DFT results

CaLaAuIn (F-43m)
functional: r2SCAN
Fermi-level density of states: 0.67 per eV per atom

N2TeS2 (C2/m)
functional: r²SCAN+rVV10 shifted to the HSE06 gap
calculated absorption threshold measured from the band-gap energy: 0.72 eV
direct absorption edge (α = 10 μm⁻¹): 1.83 eV
coefficient of direct absorption for 589 nm light: 11 per μm
ideal PCE at 0.5 μm absorber thickness (direct transitions only): 13.8 %